Calculated properties

Q: What does MACE-MPA-0 (machine-learned potential) give for Zn3InScO6 (space group R3m)?
A: The lowest zone-center optical phonon frequency (negative if imaginary) is 53.60 cm⁻¹.

Q: What does EAM (force field) give for Fe5Ni3 (space group Cmmm) (remark: doubtful: it relaxed to a cell whose proportions differ from the given one's by over 8%)?
A: The lowest zone-center optical phonon frequency (negative if imaginary) is 85.81 cm⁻¹.

Task: estimate the GFN1-xTB (tight binding) result for WMoS2Se2 (space group P3m1) (+1.5% biaxial strain in the (0001) plane).
Answer: lowest zone-center optical phonon frequency (negative if imaginary) 19.87 cm⁻¹

Task: estimate the PET-OMAD-S (machine-learned potential) result for WCrO6 (space group P4/mbm).
Answer: lowest zone-center optical phonon frequency (negative if imaginary) -461.6 cm⁻¹

Q: What does SevenNet-l3i5 (machine-learned potential) give for Ba2TiPbO6 (space group Fm-3m)?
A: The lowest zone-center optical phonon frequency (negative if imaginary) is 55.88 cm⁻¹.

Task: estimate the PET-OMat-S (machine-learned potential) result for ZrSi4C5 (space group R3m).
Answer: lowest zone-center optical phonon frequency (negative if imaginary) -33.14 cm⁻¹

Q: What does PET-OMat-S (machine-learned potential) give for a two-dimensional (2D) nanosheet of InGaS2 (on the lattice of InGaSe2)?
A: The lowest zone-center optical phonon frequency (negative if imaginary) is 52.55 cm⁻¹.

Task: estimate the GFN1-xTB (tight binding) result for ZrTi3O8 (space group P2).
Answer: lowest zone-center optical phonon frequency (negative if imaginary) 101.8 cm⁻¹

Q: What does PBE give for cadmium monosulfide (space group P63mc)?
A: The lowest zone-center optical phonon frequency (negative if imaginary) is 26.15 cm⁻¹.

Q: What does PET-OMat-S (machine-learned potential) give for CdZnO2 (space group R3m)?
A: The lowest zone-center optical phonon frequency (negative if imaginary) is 65.83 cm⁻¹.

Task: estimate the SevenNet-0 (machine-learned potential) result for CaScGaC2 (space group P-4m2).
Answer: lowest zone-center optical phonon frequency (negative if imaginary) -74.52 cm⁻¹

Task: estimate the PBEsol result for Li2TaNbO6 (space group P4/m).
Answer: lowest zone-center optical phonon frequency (negative if imaginary) -199.4 cm⁻¹

Task: estimate the PET-MAD-S 1.6 (machine-learned potential) result for Ir2ZnSi2 (space group P-3m1).
Answer: lowest zone-center optical phonon frequency (negative if imaginary) 112.4 cm⁻¹

Q: What does MACE-MPA-0+D3(BJ) (machine-learned potential) give for MgPbHfTiO6 (space group F-43m)?
A: The lowest zone-center optical phonon frequency (negative if imaginary) is -269.6 cm⁻¹.

Task: estimate the PBE+D3(BJ) result for TiAsCl (space group P3m1) (+1% biaxial strain in the (0001) plane, other dimensions held).
Answer: lowest zone-center optical phonon frequency (negative if imaginary) 137.8 cm⁻¹

Task: estimate the PBEsol result for Ge3Si3N8 (space group P-6) (-0.5% uniaxial strain along [0001]).
Answer: lowest zone-center optical phonon frequency (negative if imaginary) 136.1 cm⁻¹ and orientationally averaged electronic relative permittivity εr,∞ 4.717